sinoite (disilicon dinitride oxide), Co atom occupying a Si lattice site (CoSi), on 1 of 16 sublattice sites by GGA-PBEsol → total spin moment m<sub>s</sub> of the cell 5 μB, highest spin magnetic moment among all atomic sites 2.795 μB
trirutile nickel tantalate, Ru atom occupying a Ni lattice site (RuNi), on 1 of 4 sublattice sites by r²SCAN → total spin moment m<sub>s</sub> of the cell 6 μB, highest spin magnetic moment among all atomic sites 1.691 μB
Cd<sub>2</sub>Mg<sub>3</sub>S<sub>8</sub>Zn<sub>3</sub> (Pm), Sb atom occupying a Mg lattice site (SbMg) (site 3 of 3), on 1 of 6 sublattice sites by r2SCAN+D4 → total spin moment m<sub>s</sub> of the cell 1 μB, highest spin magnetic moment among all atomic sites 0.289 μB
AsCrSe (Pca2<sub>1</sub>), neutral antisite Se on the Cr sublattice (SeCr), 24 atoms per supercell by GGA-PBEsol → total spin moment m<sub>s</sub> of the cell 20 μB, highest spin magnetic moment among all atomic sites 2.877 μB
Sr3MoO6 (R-3), Sc substituting for Sr, 1 in 12 by GGA-PBEsol → total spin moment m<sub>s</sub> of the cell 1 μB, highest spin magnetic moment among all atomic sites 0.194 μB
spinel CdO<sub>4</sub>Rh<sub>2</sub>, neutral vacancy on the Rh sublattice (VRh), 28 atoms per supercell by PBEsol+SOC (remark: doubtful: the moment doesn't fit the electron count, so bands are partly filled on this k-mesh) → total spin moment m<sub>s</sub> of the cell 0.834 μB, highest spin magnetic moment among all atomic sites 0.147 μB, largest single-atom μ<sub>orb</sub> (magnitude) 0.021 μB
double perovskite strontium aluminum niobate, Na atom occupying a Nb lattice site (NaNb), on 1 of 4 sublattice sites by GGA-PBEsol (remark: doubtful: the moment doesn't fit the electron count, so bands are partly filled on this k-mesh) → total spin moment m<sub>s</sub> of the cell 2.889 μB, highest spin magnetic moment among all atomic sites 0.274 μB
CdF<sub>6</sub>Rh (R-3), neutral Rh self-interstitial (Rh<sub>i</sub>), 32 atoms per supercell by Hartree-Fock → total spin moment m<sub>s</sub> of the cell 1 μB, highest spin magnetic moment among all atomic sites 0.991 μB
Cr<sub>2</sub>MnSe<sub>4</sub> (P-1), neutral vacancy on the Mn sublattice (VMn), 28 atoms per supercell by LDA (remark: doubtful: the moment doesn't fit the electron count, so bands are partly filled on this k-mesh) → total spin moment m<sub>s</sub> of the cell 3.35 μB, highest spin magnetic moment among all atomic sites 4.174 μB
SnGe3O8 (P2/m), N substituting for O (site 3 of 4), 1 in 32 by BEEF-vdW → total spin moment m<sub>s</sub> of the cell 1 μB, highest spin magnetic moment among all atomic sites 0.602 μB
triclinic CuWO4 (P-1), Bi substituting for W, 1 in 4 by Hartree-Fock (remark: not the ground state; doubtful) → total spin moment m<sub>s</sub> of the cell 3 μB, highest spin magnetic moment among all atomic sites 1.641 μB
F<sub>5</sub>OSn<sub>2</sub> (C2/m), N atom occupying an O lattice site (NO), on 1 of 4 sublattice sites by r²SCAN → total spin moment m<sub>s</sub> of the cell 1 μB, highest spin magnetic moment among all atomic sites 0.172 μB
Cs4CdNi3F12 (R-3m), neutral Cs vacancy (site 2 of 2), 40-atom cell by GGA-PBEsol → total spin moment m<sub>s</sub> of the cell 13 μB, highest spin magnetic moment among all atomic sites 1.827 μB
SrZrGeO5 (C2/c), Bi substituting for Zr, 1 in 4 by r2SCAN+rVV10 → total spin moment m<sub>s</sub> of the cell 1 μB, highest spin magnetic moment among all atomic sites 0.204 μB
H<sub>4</sub>IN phase III, neutral vacancy on the I sublattice (VI), 48 atoms per supercell by PBEsol+D3(BJ) → total spin moment m<sub>s</sub> of the cell 0.926 μB, highest spin magnetic moment among all atomic sites 0.014 μB
Al<sub>2</sub>InN<sub>4</sub>Sc (P3m1), neutral Li interstitial (Li<sub>i</sub>), 32 atoms per supercell by LDA (remark: doubtful) → total spin moment m<sub>s</sub> of the cell 0.001 μB, highest spin magnetic moment among all atomic sites 0.000 μB
TaNbC2 (P-6m2), Cr substituting for Nb, 1 in 8 by LDA (remark: doubtful) → total spin moment m<sub>s</sub> of the cell 0.947 μB
hafnium titanate (P-42<sub>1</sub>m), Cl atom occupying an O lattice site (ClO) (next to 2 Hf and 1 Ti), on 1 of 16 sublattice sites by r²SCAN → total spin moment m<sub>s</sub> of the cell 1 μB, highest spin magnetic moment among all atomic sites 0.422 μB
IrCoPbO6 (P312), neutral O interstitial, 27-atom cell by r2SCAN+rVV10 (remark: doubtful: the cells may be in different spin or electronic states, so their differences needn't come from the stated change) → total spin moment m<sub>s</sub> of the cell 6.198 μB
zinc aluminate spinel, Pd atom occupying an Al lattice site (PdAl), on 1 of 8 sublattice sites by MGGAC → total spin moment m<sub>s</sub> of the cell 0.997 μB, highest spin magnetic moment among all atomic sites 0.672 μB
CaCl<sub>2</sub>Cs<sub>2</sub>I<sub>2</sub> (I4/mmm), Se atom occupying an I lattice site (SeI), on 1 of 10 sublattice sites by GGA-PBEsol → total spin moment m<sub>s</sub> of the cell 1 μB, highest spin magnetic moment among all atomic sites 0.681 μB
Mg2V2O7 (C2/m), neutral O vacancy (2-fold site), 33-atom cell by r²SCAN → total spin moment m<sub>s</sub> of the cell 2 μB, highest spin magnetic moment among all atomic sites 0.658 μB
copper metasilicate (Pmma), Nb atom occupying a Si lattice site (NbSi), 25% Nb doping by GAM (remark: not the ground state) → total spin moment m<sub>s</sub> of the cell 2.999 μB, highest spin magnetic moment among all atomic sites 0.474 μB
BrIKRb (P4/mmm), Se atom occupying an I lattice site (SeI), on 1 of 8 sublattice sites by GGA-PBEsol → total spin moment m<sub>s</sub> of the cell 0.998 μB, highest spin magnetic moment among all atomic sites 0.490 μB